Computed values

| Formula | Space group | System | Method | Remark | Valence band maximum below the vacuum level [eV] | experiment |
|---|---|---|---|---|---|---|
| ordered Zr0.5Ti0.5O2 | C2/m | (0 0 1) slab, slab thickness = 6.5 Å | PBEsol | - | 8.44 | - |
| orthorhombic barium fluoride | Pnma | (0 0 1) slab, slab thickness = 12.0 Å | PBE | - | 6.84 | - |
| HfSnS4 | - | (110) film, film thickness ~8 Å, {100}-oriented with respect to the parent cubic axes, O in place of the outermost S | LDA | - | 6.10 | - |
| Sr2TiSnO6 | P4/mbm | (1 0 0) slab, slab thickness = 8.5 Å | PBE | - | 6.07 | - |
| zinc oxide | F-43m | (1 1 0) slab, slab thickness = 6.5 Å | HSE06@PBE | - | 7.51 | ZnO (P63mc): ionisation energy 7.47 eV |
| SnSSe | C2/m | sheet, 1L | r²SCAN+D3(BJ) | - | 6.47 | - |
| Sb2Se2Te | - | sheet | HSE06 | doubtful | 5.20 | - |
| wurtzite GeC | P63mc | (10-10) surface, 5.6 Å film, hydrogen-capped | HSE06@PBE | - | 5.12 | - |
| InGaAlAs3 | P63mc | (10-10) slab, slab thickness = 3.5 Å | HSE06@PBE | - | 5.55 | - |
| In6AsP2Sb3 | P31m | (10-10) slab, slab thickness = 20.1 Å | B3LYP+D4 | doubtful: the step to a band edge, which was taken from another method's bands, may not hold here | 4.87 | - |
| cotunnite-type barium iodide | - | (0 0 1) slab, slab thickness = 15.9 Å | r2SCAN | - | 6.88 | - |
| Ga5AlAs6 | Cm | (0 1 0) slab, slab thickness = 12.2 Å | PBE | - | 5.00 | - |
| zhangpeishanite (BaFCl) | - | (1 0 0) slab, slab thickness = 6.6 Å | HSE06@PBE | - | 7.02 | - |
| rubidium hexafluorostannate | P-3m1 | (10-10) slab, slab thickness = 10.7 Å | PBEsol | - | 7.16 | - |
| WSSe | R3m | sheet, 2 ML | SCAN | doubtful | 4.43 | - |
| Sc4AlN5 | Immm | (010) surface, 8.9 Å film | RPBE | - | 3.26 | - |
| O1-NiO2 | P-3m1 | sheet, 2 layers | HSE03 | - | 9.43 | - |
| NbS2Cl2 | C2/m | sheet, 1 layer | PBE | - | 5.61 | - |
| LaY3O6 | P3m1 | (11-20) slab, slab thickness = 3.7 Å | PBEsol | - | 4.52 | - |
| GeSi2N4 | P21/m | (0 1 0) slab, slab thickness = 7.4 Å | PBE+D3(BJ) | - | 5.75 | - |
| ordered In0.5Ga0.5Se | - | sheet | PBE+D3(BJ) | doubtful | 5.94 | - |
| BiSbSTe2 | C2/m | sheet, 2 layers | PBE+D3 | - | 4.39 | - |
| indium monotelluride | C2/m | (0 1 0) slab, slab thickness = 8.9 Å | PBE | - | 4.95 | - |
| CdMnCl4 | C2/m | sheet, 2 ML | r2SCAN | - | 6.85 | - |